Computed values

Al4NAs3 in C2, neutral As-site vacancy (site 1 of 2), 48-atom host supercell, chemical potentials taken from the elemental phases / PET-OMAD-S (machine-learned potential) / defect formation enthalpy ΔH_f: 1.57 eV
Sc10As3Se3 in P-62m, neutral As-on-Sc antisite defect (5-fold site), 32-atom host supercell, chemical potentials taken from the elemental phases / HSE06 hybrid DFT (remark: doubtful: it includes the strain energy of another functional's geometry) / defect formation enthalpy ΔH_f: -0.19 eV
In3GaAl3As7 in Imm2, neutral Al vacancy (site 3 of 3), 28-atom cell, from the pure elements / DFT (PBEsol) / defect formation enthalpy ΔH_f: 3.60 eV
TiVSn(001) surface in I4/mmm, slab thickness = 7.1 Å / DFT (PBEsol) / specific surface energy: 1.00 J/m²
PuSb in Fm-3m / DFT (PBEsol) / DOS near E_F (about ±0.4 eV): 3.587 states/eV per atom / DOS spin polarization near E_F: 94.27 % / maximum local spin moment: 4.842 Bohr magnetons; vs expt.: ordered moment 0.63 μB (for Pu)
VTi3C3N(11-20) surface in R3m, slab thickness = 4.5 Å / HISS / electron work function: 4.05 eV
CaInF6, (001) film, about 13 Å thick, with Br for the outermost F / r2SCAN meta-GGA / DOS near E_F (about ±0.2 eV): 1.976 states/eV per atom
Sc2Ge2Se5 in Cm / evGW0@r²SCAN / computed largest spacing between adjacent energy levels near the Fermi level: 1.577 eV / computed energy gap between occupied and unoccupied states: 1.577 eV